Relaxed structures from a DFT study of these cases:
- a Ga dangling bond (backed by three N) with added CH3 near the interface of Si3N4 on the polar faces of GaN
- a Ga dangling bond (backed by three N) near the interface of Si3N4 on the polar faces of GaN

They can include metastable forms and reference structures, such as a clean host or a free molecule. Learned potentials proposed many of the starting structures, and made any amorphous part.

A periodic cell (CGa75H23N146Si50), relaxed in HSE06:
295
Lattice="11.4786 0 0 -0.4415 11.4701 0 -0.2932 -0.2245 23.9293" pbc="T T T"
H 7.23 10.301 0.02
N 10.161 1.233 0.445
N 0.029 6.631 0.539
N 9.184 4.406 0.686
N 6.995 1.967 0.81
N 3.84 2.716 0.84
N 0.762 3.569 0.836
N 6.135 4.985 0.765
N 2.167 8.858 0.827
N 10.537 9.636 0.78
N 4.305 11.09 0.778
N 1.686 0.434 0.852
N 3.057 5.778 0.875
N 8.306 7.358 0.924
N 5.266 8.079 0.891
N 7.415 10.403 1.005
Ga 8.739 2.502 1.251
Ga 10.134 7.841 1.346
Ga 9.229 10.971 1.31
Ga 6.531 0.273 1.446
Ga 3.375 0.903 1.448
Ga 0.404 1.682 1.356
Ga 5.692 3.176 1.404
Ga 10.951 4.878 1.413
Ga 4.753 6.263 1.411
Ga 1.781 7.03 1.358
Ga 0.84 10.183 1.382
Ga 2.583 4.086 1.461
Ga 7.848 5.564 1.457
Ga 3.917 9.337 1.485
Ga 6.999 8.614 1.555
N 0.352 1.743 3.33
N 8.798 2.508 3.263
N 10.965 4.835 3.332
N 1.689 7.088 3.341
N 10.104 7.845 3.306
N 9.218 10.938 3.287
N 6.534 0.195 3.396
N 3.475 0.947 3.397
N 5.654 3.263 3.363
N 2.569 4.002 3.401
N 7.876 5.55 3.375
N 4.816 6.317 3.379
N 3.91 9.362 3.403
N 0.812 10.121 3.354
N 7.003 8.611 3.457
Ga 7.013 1.997 3.945
Ga 1.681 0.45 3.971
Ga 10.088 1.236 3.98
Ga 3.901 2.735 4.016
Ga 0.8 3.512 3.984
Ga 9.211 4.269 3.977
Ga 6.103 5.031 4.012
Ga 3.024 5.808 3.97
Ga -0.053 6.602 4.01
Ga 8.351 7.334 4.013
Ga 5.23 8.082 4.049
Ga 2.121 8.858 4.006
Ga 10.526 9.645 3.964
Ga 7.456 10.425 3.998
Ga 4.344 11.155 4.044
N 1.684 0.454 5.943
N 10.085 1.22 5.94
N 7.009 1.987 5.914
N 0.805 3.514 5.936
N 9.213 4.275 5.927
N 3.022 5.807 5.934
N 2.13 8.867 5.949
N 10.52 9.642 5.92
N 7.455 10.409 5.947
N 3.902 2.744 5.964
N 6.116 5.034 5.952
N -0.068 6.582 5.956
N 8.341 7.342 5.953
N 5.229 8.09 5.982
N 4.345 11.154 5.985
Ga 6.565 0.209 6.577
Ga 3.447 0.963 6.594
Ga 0.372 1.735 6.592
Ga 8.761 2.492 6.575
Ga 5.678 3.244 6.571
Ga 2.573 4.026 6.577
Ga 10.977 4.788 6.583
Ga 7.883 5.551 6.56
Ga 4.783 6.296 6.591
Ga 1.711 7.081 6.584
Ga 10.1 7.875 6.594
Ga 7.003 8.623 6.571
Ga 3.893 9.362 6.59
Ga 0.804 10.139 6.586
Ga 9.214 10.908 6.599
N 6.561 0.196 8.533
N 3.448 0.961 8.548
N 8.756 2.498 8.528
N 5.678 3.239 8.518
N 2.571 4.024 8.531
N 10.99 4.789 8.536
N 7.879 5.563 8.498
N 4.787 6.282 8.539
N 1.715 7.082 8.527
N 10.104 7.897 8.543
N 6.995 8.626 8.517
N 3.889 9.34 8.525
N 0.805 10.122 8.545
N 0.373 1.736 8.555
N 9.212 10.905 8.561
Ga 9.205 4.298 9.124
Ga -0.055 6.598 9.133
Ga 8.331 7.351 9.118
Ga 5.233 8.075 9.131
Ga 4.337 11.125 9.119
Ga 1.678 0.426 9.188
Ga 10.081 1.227 9.177
Ga 6.993 1.977 9.177
Ga 3.903 2.764 9.162
Ga 0.835 3.511 9.22
Ga 6.129 5.014 9.152
Ga 3.012 5.796 9.193
Ga 2.13 8.856 9.201
Ga 7.441 10.397 9.185
Ga 10.542 9.671 9.268
N 8.341 7.372 11.034
N 4.316 11.061 11.042
N 1.661 0.392 11.123
N 10.056 1.24 11.119
N 6.994 1.961 11.148
N 3.91 2.781 11.102
N 9.202 4.336 11.051
N 6.144 4.982 11.106
N 3.005 5.8 11.144
N -0.059 6.63 11.054
N 5.247 8.036 11.071
N 0.837 3.521 11.222
N 2.141 8.831 11.167
N 7.422 10.396 11.161
N 10.542 9.729 11.303
Ga 3.464 0.935 11.62
Ga 10.968 4.859 11.646
Ga 6.466 0.164 11.724
Ga 8.776 2.56 11.696
Ga 7.874 5.618 11.714
Ga 4.799 6.245 11.707
Ga 10.088 7.887 11.73
Ga 6.997 8.583 11.701
Ga 3.931 9.276 11.72
Ga 0.362 1.69 11.794
Ga 5.667 3.213 11.761
Ga 1.674 7.05 11.814
Ga 9.126 10.998 11.85
Ga 2.618 4.041 11.911
Ga 0.915 10.108 11.97
H 0.256 1.477 13.348
C 3.37 1.038 13.513
N 6.118 0.069 13.575
N 8.969 2.942 13.551
N 10.806 5.195 13.582
N 8.089 5.764 13.632
N 5.015 6.104 13.607
N 9.992 7.808 13.629
N 6.983 8.275 13.594
N 1.401 7.124 13.739
N 4.05 8.685 13.734
H 2.351 1.288 13.779
N 2.981 4.249 13.808
N 9.036 -0.001 13.944
H 3.907 1.908 13.883
N 5.63 3.162 13.903
H 3.619 0.104 13.985
H -0.005 4.533 14.004
N 1.518 9.803 13.981
H 6.596 3.444 14.095
Si 9.169 4.568 14.074
H 4.267 9.613 14.123
Si 8.398 7.408 14.152
Si 5.491 7.614 14.194
Si -0.219 6.833 14.264
Si 4.574 4.655 14.376
H 0.469 2.647 14.472
Si 2.37 8.342 14.484
H 9.328 10.968 14.493
Si 6.973 11.189 14.638
Si 5.674 1.376 14.659
Si 8.874 1.714 14.723
N 0.572 3.402 15.151
N 7.309 1.38 15.334
Si 2.192 3.916 15.285
Si 0.87 10.581 15.293
N 1.509 0.782 15.62
N 9.226 4.322 15.74
N 10.651 10.642 15.72
N 10.125 1.839 15.927
N 3.36 2.753 15.911
N 5.694 7.656 15.905
N 8.466 7.85 15.86
N 6.597 10.18 15.941
N 4.71 0.5 15.988
N -0.391 6.785 16.017
N 4.702 4.839 16.109
Si 10.636 3.462 16.173
N 2.812 8.046 16.171
Si -0.107 0.791 16.343
Si 3.036 1.183 16.341
H 9.056 5.102 16.358
N 1.95 5.261 16.409
Si 7.04 8.59 16.443
Si 9.801 7.576 16.904
Si 4.38 7.934 16.903
N 1.27 9.989 16.92
Si 4.541 3.357 17.022
Si 5.292 10.87 16.956
H 6.434 2.084 17.106
Si 3.439 5.403 17.218
Si 0.492 5.754 17.16
Si -0.372 10.182 17.333
N 4.249 9.578 17.536
N 11.077 4.211 17.619
Si 2.514 9.155 17.614
N 5.708 2.386 17.758
H 6.812 6.047 17.847
N 2.601 1.356 17.978
N 10.285 8.9 17.959
N -0.144 0.296 18.05
N 9.402 6.422 18.094
N 4.061 6.709 18.11
N 6.864 0.125 18.201
N 3.5 4.023 18.236
N 7.083 8.768 18.159
H 2.034 0.628 18.381
N 0.604 6.748 18.594
H 8.752 2.135 18.681
Si 7.931 5.986 18.802
Si 7.375 10.356 18.896
Si 2.679 2.743 18.968
N 9.657 2.203 19.137
Si 10.067 3.885 19.058
Si 5.917 1.281 19.174
N 8.359 4.421 19.345
N 2.115 8.842 19.349
Si 10.568 6.51 19.38
Si 10.363 0.677 19.453
N 8.977 10.663 19.529
Si 6.501 8.119 19.723
Si 10.106 9.289 19.659
Si 4.276 6.275 19.83
Si 1.604 7.264 19.947
N 4.984 -0.063 19.963
N 1.299 3.031 19.982
N 3.816 2.301 20.149
N 10.933 4.976 20.081
N 5.432 4.903 20.189
N 2.564 5.861 20.28
N 7.5 6.855 20.251
N 9.898 7.763 20.33
N 4.897 7.921 20.279
N 6.638 9.745 20.326
N 6.404 2.479 20.39
Si 7.115 4.047 20.447
N 2.142 0.316 20.522
Si 1.126 4.659 20.621
N -0.023 9.882 20.603
Si 1.723 10.06 20.588
Si 3.777 0.733 20.809
Si 4.903 3.366 20.776
Si 4.787 9.738 20.808
Si 1.135 1.599 21.066
H -0.379 10.695 21.119
N 10.995 0.929 21.158
Si 8.691 7.364 21.475
H 0.154 8.22 21.508
N 0.697 7.36 21.557
N 3.147 9.886 21.675
Si 7.266 10.088 21.92
N 8.372 0.275 22.158
N 7.367 4.306 22.182
N 0.772 4.829 22.328
N 8.201 8.736 22.325
N 4.522 3.637 22.429
N 9.545 6.021 22.365
N 5.536 10.147 22.406
H 7.569 0.817 22.491
N 4.079 0.938 22.483
Si 9.808 1.255 22.516
N 1.679 2.303 22.546
N 10.122 3.03 22.528
H 5.494 6.122 22.569
Si -0.169 6.233 22.646
Si 8.972 4.393 22.842
Si 5.791 4.725 22.946
Si 3.43 2.406 23.049
Si 0.379 3.351 23.045
Si 4.058 10.829 22.96
H 1.931 8.633 23.737
H 10.17 9.392 23.691
H 7.962 7.291 23.845
H 5.013 7.907 23.803

A periodic cell (CGa75H23N146Si50, charge +2, net moment 2 μB), relaxed in HSE06:
295
Lattice="11.4786 0 0 -0.4415 11.4701 0 -0.2932 -0.2245 23.9293" pbc="T T T"
H 7.221 10.297 0.015
N 10.166 1.233 0.44
N 0.03 6.639 0.536
N 9.181 4.412 0.684
N 6.989 1.971 0.8
N 3.84 2.724 0.838
N 0.754 3.585 0.835
N 6.131 4.992 0.76
N 2.173 8.862 0.804
N 10.533 9.641 0.758
N 4.3 11.095 0.774
N 3.059 5.781 0.863
N 8.3 7.362 0.916
N 5.263 8.083 0.884
N 1.678 0.462 1.022
N 7.414 10.403 0.998
Ga 8.723 2.517 1.25
Ga 10.122 7.837 1.338
Ga 9.22 10.973 1.306
Ga 6.545 0.277 1.447
Ga 0.316 1.771 1.391
Ga 5.703 3.192 1.406
Ga 10.94 4.9 1.414
Ga 4.753 6.268 1.41
Ga 1.782 7.024 1.355
Ga 0.818 10.097 1.388
Ga 3.476 0.938 1.482
Ga 2.582 4.099 1.465
Ga 7.843 5.571 1.455
Ga 3.925 9.335 1.484
Ga 6.996 8.615 1.554
N 0.354 1.742 3.33
N 8.798 2.51 3.258
N 10.963 4.838 3.33
N 1.687 7.095 3.334
N 10.105 7.851 3.296
N 0.815 10.139 3.328
N 9.217 10.941 3.278
N 6.532 0.199 3.392
N 3.47 0.95 3.4
N 5.652 3.265 3.361
N 2.567 4.006 3.4
N 7.874 5.553 3.371
N 4.812 6.319 3.375
N 3.909 9.365 3.397
N 7.001 8.613 3.454
Ga 7.011 2 3.95
Ga 1.68 0.456 3.999
Ga 10.074 1.234 3.986
Ga 3.903 2.751 4.027
Ga 0.8 3.528 3.994
Ga 9.207 4.273 3.978
Ga 6.102 5.037 4.014
Ga 3.024 5.815 3.974
Ga -0.055 6.607 4.01
Ga 8.348 7.336 4.012
Ga 2.128 8.857 4.006
Ga 10.516 9.647 3.962
Ga 7.452 10.424 3.999
Ga 5.231 8.08 4.051
Ga 4.352 11.149 4.052
N 1.682 0.453 5.947
N 10.085 1.219 5.936
N 7.008 1.986 5.913
N 0.803 3.512 5.937
N 9.211 4.274 5.925
N 3.019 5.806 5.935
N 8.34 7.342 5.95
N 2.126 8.869 5.943
N 10.522 9.643 5.91
N 7.454 10.408 5.944
N 3.9 2.742 5.968
N 6.113 5.034 5.952
N -0.069 6.582 5.952
N 5.226 8.089 5.98
N 4.343 11.153 5.985
Ga 6.566 0.207 6.578
Ga 3.448 0.961 6.601
Ga 0.366 1.735 6.597
Ga 8.759 2.493 6.575
Ga 5.68 3.244 6.573
Ga 2.571 4.027 6.58
Ga 10.972 4.79 6.582
Ga 7.881 5.552 6.559
Ga 4.781 6.296 6.593
Ga 1.708 7.081 6.585
Ga 10.098 7.873 6.591
Ga 7.001 8.621 6.571
Ga 3.891 9.359 6.591
Ga 0.801 10.134 6.592
Ga 9.212 10.906 6.598
N 6.559 0.191 8.532
N 8.756 2.493 8.526
N 5.678 3.235 8.521
N 2.569 4.018 8.537
N 10.986 4.787 8.534
N 7.877 5.56 8.497
N 4.783 6.277 8.543
N 1.714 7.077 8.529
N 10.102 7.893 8.54
N 6.992 8.621 8.516
N 3.886 9.335 8.525
N 0.803 10.117 8.545
N 3.446 0.953 8.551
N 0.37 1.73 8.555
N 9.211 10.901 8.557
Ga 3.905 2.754 9.149
Ga 9.2 4.293 9.121
Ga 6.128 5.013 9.148
Ga -0.06 6.595 9.13
Ga 8.33 7.348 9.115
Ga 5.232 8.071 9.131
Ga 4.338 11.117 9.118
Ga 1.673 0.42 9.189
Ga 10.077 1.22 9.177
Ga 6.994 1.97 9.171
Ga 0.824 3.506 9.208
Ga 3.01 5.793 9.189
Ga 2.128 8.851 9.201
Ga 7.44 10.391 9.182
Ga 10.538 9.666 9.266
N 9.198 4.328 11.048
N 8.338 7.366 11.033
N 4.316 11.051 11.043
N 1.655 0.383 11.126
N 10.054 1.233 11.121
N 6.995 1.953 11.146
N 3.915 2.762 11.103
N 6.142 4.979 11.111
N -0.062 6.624 11.054
N 5.242 8.026 11.074
N 0.831 3.513 11.22
N 3.004 5.785 11.162
N 2.139 8.82 11.168
N 7.421 10.388 11.159
N 10.539 9.721 11.3
Ga 3.458 0.91 11.613
Ga 10.959 4.856 11.641
Ga 6.469 0.154 11.719
Ga 8.776 2.554 11.695
Ga 5.677 3.208 11.737
Ga 7.878 5.614 11.711
Ga 4.803 6.24 11.705
Ga 10.082 7.882 11.727
Ga 6.996 8.578 11.697
Ga 3.927 9.267 11.718
Ga 0.355 1.679 11.795
Ga 2.617 4.011 11.826
Ga 1.665 7.046 11.812
Ga 9.125 10.988 11.847
Ga 0.906 10.095 11.964
H 0.261 1.503 13.355
C 3.37 1.036 13.507
N 6.132 0.063 13.573
N 8.955 2.938 13.553
N 10.791 5.19 13.578
N 8.071 5.758 13.635
N 4.984 6.104 13.623
N 9.99 7.799 13.628
N 6.976 8.268 13.592
N 1.416 7.081 13.75
N 4.044 8.68 13.737
H 2.367 1.331 13.784
H 3.978 1.869 13.841
N 9.048 -0.011 13.94
N 5.652 3.16 13.926
N 3.028 4.231 13.859
H 3.596 0.093 13.973
H -0.025 4.525 13.996
N 1.507 9.777 13.98
H 6.635 3.42 14.074
Si 9.155 4.563 14.077
H 4.256 9.609 14.123
Si 8.394 7.402 14.153
Si 5.484 7.627 14.2
Si -0.226 6.822 14.265
Si 4.677 4.655 14.431
H 0.484 2.666 14.479
Si 2.369 8.326 14.491
H 9.342 10.959 14.489
Si 6.99 11.171 14.634
Si 5.713 1.362 14.662
Si 8.886 1.703 14.718
N 0.565 3.426 15.157
N 7.329 1.363 15.341
Si 0.867 10.572 15.287
Si 2.15 3.958 15.364
N 1.512 0.78 15.601
N 9.215 4.326 15.745
N 10.652 10.644 15.718
N 10.136 1.845 15.921
N 3.342 2.795 15.878
N 5.691 7.653 15.908
N 8.464 7.847 15.861
N 6.596 10.175 15.941
N 4.716 0.526 15.977
N -0.392 6.786 16.018
N 4.743 4.844 16.145
Si 10.62 3.471 16.183
N 2.814 8.04 16.179
Si -0.104 0.791 16.337
Si 3.041 1.186 16.3
H 9.042 5.112 16.355
N 1.962 5.296 16.435
Si 7.04 8.586 16.448
Si 9.799 7.578 16.906
Si 4.384 7.947 16.91
N 1.271 9.993 16.915
Si 4.563 3.364 17.037
Si 5.297 10.878 16.954
H 6.447 2.085 17.115
Si 3.461 5.42 17.245
Si 0.48 5.772 17.176
Si -0.371 10.182 17.331
N 4.245 9.593 17.527
N 11.084 4.217 17.623
Si 2.513 9.16 17.613
N 5.71 2.379 17.76
N 2.603 1.384 17.939
H 6.816 6.048 17.851
N -0.132 0.302 18.046
N 10.285 8.903 17.958
N 9.407 6.423 18.098
N 4.078 6.721 18.125
N 6.863 0.127 18.201
N 3.496 4.013 18.221
N 7.08 8.768 18.162
H 1.985 0.667 18.294
N 0.603 6.758 18.602
H 8.748 2.143 18.696
Si 7.934 5.988 18.806
Si 7.376 10.356 18.895
Si 2.682 2.736 18.972
N 9.662 2.207 19.132
Si 10.069 3.89 19.063
Si 5.92 1.274 19.185
N 2.122 8.844 19.346
Si 10.362 0.678 19.443
N 8.363 4.424 19.35
Si 10.568 6.514 19.389
N 8.979 10.666 19.522
Si 6.507 8.121 19.728
Si 10.107 9.29 19.658
Si 4.285 6.285 19.849
Si 1.608 7.268 19.949
N 4.988 -0.068 19.969
N 1.315 3.03 20.001
N 3.83 2.292 20.136
N 10.941 4.978 20.085
N 5.431 4.902 20.187
N 2.569 5.861 20.275
N 7.502 6.856 20.256
N 9.9 7.768 20.335
N 4.902 7.927 20.293
N 6.643 9.749 20.328
N 6.41 2.479 20.391
Si 7.118 4.049 20.448
N 2.142 0.319 20.506
Si 1.133 4.664 20.623
N -0.02 9.883 20.6
Si 1.724 10.061 20.577
Si 3.775 0.727 20.805
Si 4.908 3.364 20.773
Si 4.792 9.735 20.811
Si 1.13 1.591 21.062
H -0.378 10.698 21.11
N 10.992 0.928 21.153
Si 8.693 7.368 21.478
H 0.155 8.216 21.508
N 0.704 7.358 21.559
N 3.145 9.892 21.676
Si 7.273 10.09 21.92
N 8.37 0.281 22.158
N 7.361 4.312 22.182
N 0.783 4.821 22.331
N 8.21 8.742 22.331
N 4.513 3.638 22.424
N 9.548 6.021 22.365
N 5.54 10.148 22.411
H 7.564 0.824 22.484
N 4.061 0.935 22.486
Si 9.801 1.262 22.497
N 10.115 3.033 22.526
N 1.653 2.253 22.581
H 5.479 6.127 22.563
Si -0.165 6.229 22.642
Si 8.965 4.401 22.841
Si 5.784 4.733 22.94
Si 3.433 2.411 23.046
Si 0.365 3.35 23.041
Si 4.065 10.829 22.951
H 1.94 8.619 23.713
H 10.145 9.381 23.669
H 7.952 7.298 23.837
H 5.013 7.908 23.796
